Simulation summary

optB88-vdW//rev-vdW-DF2 predicts that NH2* decomposition into NH* and H* on molybdenum (110) precovered with 7.1 NH nm⁻² (1.12 nm² cell) (remark: the same calculation in rev-vdW-DF2 missed its lab check on clean surfaces' barriers; the layer rearranges into a higher form than its reference, and a lower one may exist; the layer has a lower arrangement that the search missed; the barrier may be too high, as the path starts above the reactants' lowest state; the layer rearranges into a lower form than its reference; the search may have missed a lower arrangement of the layer) has a reverse Ea relative to isolated adsorbed products of 1.19 eV.